Calculated properties

neutral Si atom interacting with a neutral Kr atom in vacuum, lowest state found, impact parameter b = 0, vs. E_cm by scalar-relativistic r²SCAN (remark: not checked against measurements) -> minimum internuclear distance at a collision energy of 1 eV 2.164 Å, minimum internuclear distance at a collision energy of 3 eV 1.909 Å, minimum internuclear distance at a collision energy of 10 eV 1.610 Å, minimum internuclear distance at a collision energy of 30 eV 1.332 Å, minimum internuclear distance at a collision energy of 100 eV 1.015 Å, minimum internuclear distance at a collision energy of 300 eV 0.736 Å
neutral Sr atom interacting with a neutral Ba atom in vacuum, lowest state found, impact parameter b = 0, vs. E_cm by scalar-relativistic MP2 (remark: not checked against measurements) -> minimum internuclear distance at a collision energy of 3000 eV 0.4999 Å
neutral B atom interacting with a neutral Te atom in vacuum, lowest state found, impact parameter b = 0, vs. E_cm by scalar-relativistic ωB97M-V (remark: not checked against measurements) -> minimum internuclear distance at a collision energy of 1 eV 1.518 Å, minimum internuclear distance at a collision energy of 3 eV 1.459 Å, minimum internuclear distance at a collision energy of 10 eV 1.326 Å, minimum internuclear distance at a collision energy of 30 eV 1.128 Å, minimum internuclear distance at a collision energy of 100 eV 0.852 Å, minimum internuclear distance at a collision energy of 300 eV 0.622 Å
neutral B atom interacting with a neutral Re atom in vacuum, lowest state found, impact parameter b = 0, vs. E_cm by scalar-relativistic LDA (remark: not checked against measurements; lacks spin-orbit coupling, which matters here) -> minimum internuclear distance at a collision energy of 1 eV 1.357 Å, minimum internuclear distance at a collision energy of 3 eV 1.310 Å, minimum internuclear distance at a collision energy of 10 eV 1.199 Å, minimum internuclear distance at a collision energy of 30 eV 1.037 Å, minimum internuclear distance at a collision energy of 100 eV 0.814 Å, minimum internuclear distance at a collision energy of 300 eV 0.613 Å
an isolated pair of neutral B and Kr atoms, lowest electronic state found, head-on collision, by centre-of-mass energy by scalar-relativistic LDA (remark: not checked against measurements) -> minimum internuclear distance at a collision energy of 1000 eV 0.3638 Å, minimum internuclear distance at a collision energy of 3000 eV 0.2175 Å
an isolated pair of neutral Ba and Lu atoms, lowest electronic state found, head-on collision, by centre-of-mass energy by scalar-relativistic ωB97M-V (remark: not checked against measurements) -> minimum internuclear distance at a collision energy of 1 eV 2.546 Å, minimum internuclear distance at a collision energy of 3 eV 2.252 Å, minimum internuclear distance at a collision energy of 10 eV 1.917 Å, minimum internuclear distance at a collision energy of 30 eV 1.601 Å, minimum internuclear distance at a collision energy of 100 eV 1.274 Å, minimum internuclear distance at a collision energy of 300 eV 1.002 Å
neutral Mn atom interacting with a neutral Hg atom in vacuum, lowest state found, impact parameter b = 0, vs. E_cm by scalar-relativistic MP2 (remark: not checked against measurements) -> minimum internuclear distance at a collision energy of 1 eV 2.332 Å, minimum internuclear distance at a collision energy of 3 eV 2.061 Å, minimum internuclear distance at a collision energy of 10 eV 1.745 Å, minimum internuclear distance at a collision energy of 30 eV 1.451 Å, minimum internuclear distance at a collision energy of 100 eV 1.131 Å, minimum internuclear distance at a collision energy of 300 eV 0.880 Å
neutral F atom interacting with a neutral S atom in vacuum, lowest state found, impact parameter b = 0, vs. E_cm by scalar-relativistic Hartree-Fock (remark: not checked against measurements) -> minimum internuclear distance at a collision energy of 1 eV 1.286 Å, minimum internuclear distance at a collision energy of 3 eV 1.220 Å, minimum internuclear distance at a collision energy of 10 eV 1.095 Å, minimum internuclear distance at a collision energy of 30 eV 0.941 Å, minimum internuclear distance at a collision energy of 100 eV 0.749 Å, minimum internuclear distance at a collision energy of 300 eV 0.556 Å
neutral Y atom interacting with a neutral Os atom in vacuum, lowest state found, impact parameter b = 0, vs. E_cm by scalar-relativistic CCSD(T) (remark: not checked against measurements) -> minimum internuclear distance at a collision energy of 300 eV 0.943 Å, minimum internuclear distance at a collision energy of 1000 eV 0.707 Å
neutral N atom interacting with a neutral Y atom in vacuum, lowest state found, impact parameter b = 0, vs. E_cm by scalar-relativistic ωB97M-V (remark: not checked against measurements) -> minimum internuclear distance at a collision energy of 1000 eV 0.4137 Å, minimum internuclear distance at a collision energy of 3000 eV 0.266 Å
neutral Sc atom interacting with a neutral In atom in vacuum, lowest state found, impact parameter b = 0, vs. E_cm by scalar-relativistic Hartree-Fock (remark: not checked against measurements) -> minimum internuclear distance at a collision energy of 1 eV 2.390 Å, minimum internuclear distance at a collision energy of 3 eV 2.122 Å, minimum internuclear distance at a collision energy of 10 eV 1.781 Å, minimum internuclear distance at a collision energy of 30 eV 1.449 Å, minimum internuclear distance at a collision energy of 100 eV 1.114 Å, minimum internuclear distance at a collision energy of 300 eV 0.839 Å
neutral Ne atom interacting with a neutral Xe atom in vacuum, lowest state found, impact parameter b = 0, vs. E_cm by scalar-relativistic r²SCAN (remark: this method missed its lab check on noble gases' repulsion below 80 eV) -> minimum internuclear distance at a collision energy of 1000 eV 0.508 Å, minimum internuclear distance at a collision energy of 3000 eV 0.3376 Å
neutral Kr atom interacting with a neutral Ru atom in vacuum, lowest state found, impact parameter b = 0, vs. E_cm by scalar-relativistic MP2 (remark: not checked against measurements; less sure, as one determinant describes the pair poorly) -> minimum internuclear distance at a collision energy of 1 eV 2.191 Å
an isolated pair of neutral Se and Cd atoms, lowest electronic state found, head-on collision, by centre-of-mass energy by scalar-relativistic PBE0 (remark: not checked against measurements) -> minimum internuclear distance at a collision energy of 1000 eV 0.653 Å, minimum internuclear distance at a collision energy of 3000 eV 0.4656 Å
neutral O atom interacting with a neutral Ni atom in vacuum, lowest state found, impact parameter b = 0, vs. E_cm by scalar-relativistic ωB97M-V (remark: not checked against measurements) -> minimum internuclear distance at a collision energy of 1000 eV 0.3828 Å, minimum internuclear distance at a collision energy of 3000 eV 0.2392 Å
neutral P atom interacting with a neutral Ti atom in vacuum, lowest state found, impact parameter b = 0, vs. E_cm by scalar-relativistic CCSD(T) (remark: not checked against measurements; less sure, as one determinant describes the pair poorly) -> minimum internuclear distance at a collision energy of 1 eV 1.663 Å, minimum internuclear distance at a collision energy of 3 eV 1.583 Å
an isolated pair of neutral Zn and Rh atoms, lowest electronic state found, head-on collision, by centre-of-mass energy by scalar-relativistic ωB97M-V (remark: not checked against measurements) -> minimum internuclear distance at a collision energy of 1000 eV 0.613 Å, minimum internuclear distance at a collision energy of 3000 eV 0.4418 Å
neutral H atom interacting with a neutral K atom in vacuum, lowest state found, impact parameter b = 0, vs. E_cm by scalar-relativistic CCSD(T) (remark: not checked against measurements; less sure, as one determinant describes the pair poorly) -> minimum internuclear distance at a collision energy of 300 eV 0.2659 Å
neutral Be atom interacting with a neutral Hg atom in vacuum, lowest state found, impact parameter b = 0, vs. E_cm by scalar-relativistic Hartree-Fock (remark: not checked against measurements) -> minimum internuclear distance at a collision energy of 1 eV 2.120 Å, minimum internuclear distance at a collision energy of 3 eV 1.786 Å, minimum internuclear distance at a collision energy of 10 eV 1.413 Å, minimum internuclear distance at a collision energy of 30 eV 1.117 Å, minimum internuclear distance at a collision energy of 100 eV 0.838 Å, minimum internuclear distance at a collision energy of 300 eV 0.607 Å
neutral C atom interacting with a neutral Zr atom in vacuum, lowest state found, impact parameter b = 0, vs. E_cm by scalar-relativistic ωB97M-V (remark: not checked against measurements) -> minimum internuclear distance at a collision energy of 1000 eV 0.3971 Å, minimum internuclear distance at a collision energy of 3000 eV 0.2515 Å
neutral S atom interacting with a neutral Ag atom in vacuum, lowest state found, impact parameter b = 0, vs. E_cm by scalar-relativistic r²SCAN (remark: not checked against measurements) -> minimum internuclear distance at a collision energy of 1000 eV 0.556 Å, minimum internuclear distance at a collision energy of 3000 eV 0.3795 Å
neutral Fe atom interacting with a neutral Ba atom in vacuum, lowest state found, impact parameter b = 0, vs. E_cm by scalar-relativistic ωB97M-V (remark: not checked against measurements) -> minimum internuclear distance at a collision energy of 1 eV 2.134 Å, minimum internuclear distance at a collision energy of 3 eV 1.816 Å, minimum internuclear distance at a collision energy of 10 eV 1.572 Å, minimum internuclear distance at a collision energy of 30 eV 1.335 Å, minimum internuclear distance at a collision energy of 100 eV 1.079 Å, minimum internuclear distance at a collision energy of 300 eV 0.858 Å
neutral S atom interacting with a neutral Ni atom in vacuum, lowest state found, impact parameter b = 0, vs. E_cm by scalar-relativistic PBE0 (remark: not checked against measurements) -> minimum internuclear distance at a collision energy of 1 eV 1.503 Å, minimum internuclear distance at a collision energy of 3 eV 1.442 Å, minimum internuclear distance at a collision energy of 10 eV 1.305 Å, minimum internuclear distance at a collision energy of 30 eV 1.115 Å, minimum internuclear distance at a collision energy of 100 eV 0.877 Å, minimum internuclear distance at a collision energy of 300 eV 0.684 Å
an isolated pair of neutral Cu and Rh atoms, lowest electronic state found, head-on collision, by centre-of-mass energy by scalar-relativistic r²SCAN (remark: not checked against measurements) -> minimum internuclear distance at a collision energy of 1000 eV 0.608 Å, minimum internuclear distance at a collision energy of 3000 eV 0.4368 Å
neutral H atom interacting with a neutral S atom in vacuum, lowest state found, impact parameter b = 0, vs. E_cm by scalar-relativistic Hartree-Fock (remark: not checked against measurements) -> minimum internuclear distance at a collision energy of 1000 eV 0.1178 Å, minimum internuclear distance at a collision energy of 3000 eV 0.0543 Å
an isolated pair of neutral Na and Zn atoms, lowest electronic state found, head-on collision, by centre-of-mass energy by scalar-relativistic Hartree-Fock (remark: not checked against measurements) -> minimum internuclear distance at a collision energy of 1000 eV 0.4329 Å, minimum internuclear distance at a collision energy of 3000 eV 0.2852 Å
neutral Ge atom interacting with a neutral Pd atom in vacuum, lowest state found, impact parameter b = 0, vs. E_cm by scalar-relativistic ωB97M-V (remark: not checked against measurements) -> minimum internuclear distance at a collision energy of 1000 eV 0.627 Å, minimum internuclear distance at a collision energy of 3000 eV 0.4541 Å
an isolated pair of neutral Rb and Ba atoms, lowest electronic state found, head-on collision, by centre-of-mass energy by scalar-relativistic MP2 (remark: not checked against measurements; less sure, as one determinant describes the pair poorly) -> minimum internuclear distance at a collision energy of 3000 eV 0.4955 Å
neutral B atom interacting with a neutral Ta atom in vacuum, lowest state found, impact parameter b = 0, vs. E_cm by scalar-relativistic Hartree-Fock (remark: not checked against measurements) -> minimum internuclear distance at a collision energy of 1000 eV 0.4139 Å, minimum internuclear distance at a collision energy of 3000 eV 0.2697 Å
neutral Ge atom interacting with a neutral Bi atom in vacuum, lowest state found, impact parameter b = 0, vs. E_cm by scalar-relativistic ωB97M-V (remark: not checked against measurements) -> minimum internuclear distance at a collision energy of 300 eV 0.941 Å, minimum internuclear distance at a collision energy of 1000 eV 0.697 Å, minimum internuclear distance at a collision energy of 3000 eV 0.510 Å
neutral Li atom interacting with a neutral Au atom in vacuum, lowest state found, impact parameter b = 0, vs. E_cm by scalar-relativistic CCSD(T) (remark: not checked against measurements) -> minimum internuclear distance at a collision energy of 1000 eV 0.358 Å, minimum internuclear distance at a collision energy of 3000 eV 0.2238 Å
neutral I atom interacting with a neutral Lu atom in vacuum, lowest state found, impact parameter b = 0, vs. E_cm by scalar-relativistic ωB97M-V (remark: not checked against measurements) -> minimum internuclear distance at a collision energy of 1 eV 2.069 Å, minimum internuclear distance at a collision energy of 3 eV 1.993 Å, minimum internuclear distance at a collision energy of 10 eV 1.822 Å, minimum internuclear distance at a collision energy of 30 eV 1.583 Å, minimum internuclear distance at a collision energy of 100 eV 1.265 Å, minimum internuclear distance at a collision energy of 300 eV 0.994 Å